Simulation summary

With DFT-r2SCAN, we obtain for Cu4TaO4 [#1] (remark: the magnetic order is undecided) a net spin moment of 0.00 μ_B/atom.

Calculations on KCu2Cl4F [#2] with DFT-r2SCAN yield an atomic volume of 23.1 A^3/atom.